Computed values

rhombohedral Cd3Mg2Te5 (R3m, no. 160) by PBEsol → formation energy -0.55 eV/atom
monoclinic CoNi2 (C2/m, no. 12) by r2SCAN (remark: doubtful: it includes the strain energy of another functional's geometry) → formation energy -0.01 eV/atom